r²SCAN run on HgBF4 (space group P-6m2, No. 187) finished: volume = 16.7 Å³ per atom
GGA-PBE run on Ta2VO3 (space group P4/mmm, No. 123) finished: volume = 11.9 Å³ per atom
GGA-PBE run on Ba3Hg2As4 (space group C2/m, No. 12) finished: volume = 30.5 Å³ per atom
GGA-PBE run on LiRuAl2 (space group Fm-3m, No. 225) finished: volume = 13.7 Å³ per atom
GGA-PBE run on BeMn(OH)4 (space group P21, No. 4) finished: volume = 9.5 Å³ per atom
r²SCAN run on ScBe2Ge2 (space group P-3m1) finished: volume = 15.8 Å³ per atom
r²SCAN run on La2AlO3N (space group Cmcm) finished: volume = 13.0 Å³ per atom
GGA-PBEsol run on Ti2Fe3BiSb (space group Fd-3m) finished: volume = 15.3 Å³ per atom